{"compound": "Sn₄Bi₂Se₇", "space_group": "No. 12", "method": "AM05", "remark": "doubtful: the average over energy may be far from the value at the Fermi level itself, and can even change the other way", "density of states within about 0.4 eV of the Fermi energy [states/eV per atom]": 0.159}
{"compound": "ReTiMo₂Te₈", "space_group": "No. 25", "system": "neutral V_Te defect (next to 2 Mo and 1 Re), 24 atoms per supercell", "method": "rVV10", "density of states within about 0.4 eV of the Fermi energy [states/eV per atom]": 0.635}
{"compound": "MoAl₅", "space_group": "No. 2", "system": "neutral V_Al defect (next to 9 Al and 3 Mo), 36 atoms per supercell", "method": "PBE", "density of states within about 0.4 eV of the Fermi energy [states/eV per atom]": 0.219}
{"compound": "rock-salt ZrN", "space_group": "Fm-3m", "method": "RPBE", "density of states within about 0.4 eV of the Fermi energy [states/eV per atom]": 0.338}
{"compound": "TiPtS₂Se₂", "space_group": "No. 164", "system": "P_S defect, 1-in-8 replacement", "method": "rev-vdW-DF2", "density of states within about 0.4 eV of the Fermi energy [states/eV per atom]": 0.305}
{"compound": "ZrMoN2", "space_group": "P-6m2", "system": "O substituting for N, 1 in 18", "method": "r2SCAN", "density of states within about 0.4 eV of the Fermi energy [states/eV per atom]": 0.469}
{"compound": "Ti₁₂AlIn₃N₄", "space_group": "No. 229", "method": "PBEsol", "density of states within about 0.4 eV of the Fermi energy [states/eV per atom]": 1.019}
{"compound": "TiW", "space_group": "No. 221", "system": "neutral V_Ti defect, 32 atoms per supercell", "method": "PBE", "density of states within about 0.4 eV of the Fermi energy [states/eV per atom]": 1.092}